According to LAK on r²SCAN geometries, an O atom (bonded to 2 In and 1 Ga; to 3 In and 1 Ga without the defect; 1.58 Å from the defect) at interstitial H (charge -1; as a hydroxyl; nearest metals Ga at 2.3 Å, Ga at 2.5 Å, Zn at 2.8 Å, In at 2.9 Å and In at 3.0 Å) in am-InGaZnO$_{4}$ (remark: such values missed their lab check; a learned potential made the glass; it may ionize in a larger cell; metals trap two of the electrons, and in HSE06 such forms are almost never as stable as charge +1; includes a lasting rearrangement of the glass; the sign means little, as η is near 1) has an electric quadrupole coupling constant C_Q of the O-17 nucleus of -3.08 MHz.